Simulation summary

Task: estimate the DFT-PBEsol result for an ordered Cd₀.₆Zn₀.₄Te(100) slab (space group I4̄m2, no. 119) (t_film = 8.9 Å).
Answer: electron affinity 3.70 eV

Q: What does EV93 give for an ordered Ba₀.₂₅Ca₀.₇₅Se(110) slab (space group P4/mmm, no. 123) (t_film = 9.2 Å)?
A: The electron affinity is 1.59 eV.